First-principles data

Within HSE06 ΔSCF on r2SCAN geometries, Ti on Si's site next to interstitial C in 4H-SiC (P63mc) (4H polytype, charge -2, on the Si site with 4 C at 1.88 to 1.89 Å and the C site with 4 Si at 1.88 to 1.90 Å, atom: Ti with 5 C at 1.96 to 2.07 Å, part of the defect) (remark: such values missed their lab check, which had only other elements) is found to have a core-level Ti 2p binding-energy shift (relative to Ti on Si's site at charge 0) of -2.10 eV.
A titanium–fluorine defect pair (Ti(Zr)–F(O)) in monoclinic ZrO₂ (charge +1, on the O site with 3 Zr at 2.05 to 2.16 Å, atom: Ti with 6 O at 1.88 to 2.29 Å and 1 F at 2.14 Å, part of the defect) was studied in HSE06 ΔSCF on r2SCAN geometries (remark: such values missed their lab check, which had only other elements), where its core-level Ti 2p binding-energy shift (relative to Ti on Zr's site at charge 0) equals 0.35 eV.
Within PBEsol ΔSCF on r2SCAN geometries, a titanium–calcium defect pair (Ti(Al)–Ca(Al)) in AlN (charge 0, atom: Ti with 4 N at 1.85 to 1.96 Å, part of the defect) (remark: such values missed their lab check, which had only other elements) is found to have a core-level Ti 2p binding-energy shift (relative to Ti on Al's site at charge +1) of -0.74 eV.
Within PBEsol ΔSCF on r2SCAN geometries, a Ti atom (bonded to 6 N at 1.77 to 2.42 Å; bonded to the added N; 0.3 Å outside the electrode's outer plane) at N on O's site (2.0 Å into the amorphous Ta2O5 from the electrode's outer plane) in a stack of TiN(001)/a-Ta₂O₅/TiN(001) stack with 5.2 extra O atoms per nm² (remark: atoms' shifts narrowly missed their lab check; one small model of the interface) is found to have a core-level Ti 2p binding-energy shift (relative to the same atom without the defect) of -0.55 eV, an initial-state part of the Ti 2p shift (relative to the same atom without the defect) of -0.95 eV and a final-state (screening) part of the Ti 2p shift (relative to the same atom without the defect) of 0.40 eV.
O on S's site next to Ti on Mo's site in 2H-MoS2 (P63/mmc) (2H polytype, at the measured lattice, charge -2, atom: Ti with 1 O at 2.02 Å and 5 S at 2.41 to 2.42 Å, part of the defect) was studied in PBEsol ΔSCF on r2SCAN geometries (remark: such values missed their lab check, which had only other elements), where its core-level Ti 2p binding-energy shift (relative to Ti on Mo's site at charge -2) equals 0.20 eV.
A Ti atom (bonded to 6 N at 2.08 to 2.37 Å; bonded to the added N; in the electrode's outer plane) at N on O's site (2.4 Å into the amorphous HfO2 from the electrode's outer plane) in a stack of TiN(001)/amorphous HfO₂/TiN(001) was studied in LAK ΔSCF on r2SCAN geometries (remark: atoms' shifts narrowly missed their lab check; one small model of the interface; the stack has a lower, rebuilt form; includes a wider rearrangement of the stack), where its core-level Ti 2p binding-energy shift (relative to the same atom without the defect) equals -0.12 eV.